First-principles data

PBE0-D3(BJ)//ωB97X-D3(BJ) run on the gas-phase dissociative electron attachment e⁻ + MoF5(NiPr2) → MoF5 + NiPr2⁻ (remark: not checked against measurements) finished: Eth (thermochemical, 0 K) = 1.25 eV
ωB97M-V//r²SCAN+rVV10 run on (-111)-oriented β-ZrF4 surface, reaction Zr(NH3)* + NH3(g) → Zr(NH3)2* at a top Zr atom (originally bonded to 6 F), surface unit cell of 1.80 nm² (remark: not checked against measurements; a state may be metastable) finished: energy of reaction for ligand uptake = -0.97 eV